Computed values

Calculations on spinel hafnium(IV) nitride with GGA-PBE yield a ν (Hill average) of 0.312, a v_L (polycrystal) of 5.763 km s⁻¹, a polycrystalline transverse sound velocity of 3.012 km s⁻¹ and a Debye temperature from elastic constants of 422.4 K.

Calculations on TaWMo2 in P2/m, monoclinic (-1% equibiaxial strain in (001)) with r²SCAN yield a distance from Mo to its farthest first-shell neighbor of 2.803 Å and a lattice strain perpendicular to the (001) planes of 0.936 %.

Calculations on PbFCl-type LaOI in P4/nmm with PET-OMat-S+D3(BJ) (machine-learned potential) (remark: doubtful: it relaxed to a cell whose proportions differ from the given one's by over 8%) yield a bulk modulus B_0 of 30 GPa.

With GGA-PBE, we obtain for SiGe in P21/m (+2% biaxial strain in the (001) plane, other dimensions held) a calculated lowest direct band-gap energy E_dir of 0.618 eV.

With r²SCAN, we obtain for ordered Hf0.5Zr0.5O2 in P21212, orthorhombic (remark: doubtful) a mean NN distance of 2.038 Å.

Calculations on MnCo7 in P4/mmm, tetragonal (+2% equibiaxial strain in (001)) with MEAM (force field) yield a volume per atom of 11.2 Å³/atom.

With LDA, we obtain for ZnHgSTe in Pmm2 (+3% shear strain between [100] and [001]) (remark: without LO-TO splitting) a highest phonon wavenumber at q = 0 (without LO–TO splitting) of 258 cm-1.

Calculations on HfSnS2Se2 in P3m1 (+2% biaxial strain in the (0001) plane) with rev-vdW-DF2 yield a unit cell dimension a of 3.788 Å, a lattice constant c of 11.97 Å, a volumetric mass density of 5.795 g/cm³, a mean NN distance of 2.654 Å, a minimum distance from Se to its nearest neighbors of 2.683 Å and a distance from Se to its farthest first-shell neighbor of 2.686 Å.

With SevenNet-0 (machine-learned potential), we obtain for Sn2GeSiO8 in Cmm2, orthorhombic (-1.2% equibiaxial strain in (010)) a volume per atom of 10.4 Å³/atom.

With LDA, we obtain for WHfS2Se2 in P3m1, trigonal (remark: doubtful: it includes the strain energy of another functional's geometry) a ΔH_f of -0.99 eV per atom.

With GGA-PBE, we obtain for Ga5AlN6 in Cm, monoclinic (external pressure of 7.5 GPa) a unit cell dimension a of 11.65 Å, a b of 3.162 Å, a lattice constant c of 7.512 Å, a volumetric mass density of 5.717 g/cm³, a mean NN distance of 1.920 Å and a minimum distance from Ga to its nearest neighbors of 1.932 Å.

Calculations on KTl2MnF6 in P-1, triclinic with r²SCAN yield a maximum atom-resolved spin moment of 3.750 μB.

With PET-MAD-S 1.6 (machine-learned potential), we obtain for TiZr2Ta5Si4 in Cmm2, orthorhombic (uniaxially strained by -3% along [010]) a strain energy per atom of 12.89 meV/atom and a uniaxial stress σ (positive in tension) of -8.162 GPa.

With GGA-PBEsol, we obtain for Ca4CCl4 in I4/mmm (remark: doubtful) a directional harmonic mean hole mass ⟨1/m_h*⟩⁻¹ of 0.416 m0.

Calculations on KLaSn2O6 in P4/mmm, tetragonal with HSE06@PBE yield a calculated band gap of 3.56 eV.

Calculations on Co4BiB3O10 in Cm, monoclinic with r²SCAN yield a calculated k-mesh bandgap (can be wider than the actual bandgap, values under 0.1 eV given as 0) of 1.52 eV.

With PBEsol+SOC, we obtain for ScN (scandium nitride) in Fm-3m, cubic (same cell size and shape as TiN) a DOS within ~0.2 eV of E_F of 0.047 states/eV per atom.

Calculations on LiSbSe2 in Cmme, orthorhombic with r2SCAN+rVV10 (remark: doubtful: it includes the strain energy of another functional's geometry) yield a ΔH_f of -0.70 eV per atom.

Calculations on GaBNP in P3m1, trigonal (external pressure of 10 GPa) with WC (remark: without LO-TO splitting) yield a highest phonon wavenumber at q = 0 (without LO–TO splitting) of 960 cm-1.

With SevenNet-l3i5 (machine-learned potential), we obtain for Fe2CoNi in Pmma, orthorhombic (+3% equibiaxial strain in (010)) a strain energy per atom of 8.121 meV/atom and a mean in-plane stress (negative in compression) of 2.671 GPa.

With revPBE+D3(BJ), we obtain for hexagonal zinc sulfide a ΔH_f of -0.92 eV per atom. In the lab, ZnS (zinc blende, F-43m) shows a formation enthalpy of -203 kJ/mol, or -1.05 eV/atom (298 K).

Calculations on AgO2 in Cmcm, orthorhombic with PBE+D3(BJ) (remark: doubtful) yield a ΔH_f of 0.40 eV per atom.

Calculations on Ca2TiSnO6 in Amm2, orthorhombic with LDA+U yield a volume per atom of 12.2 Å³/atom.

With LDA, we obtain for Ag2PbTe3 in Cc a DOS within ~0.4 eV of E_F of 0.502 states/eV per atom.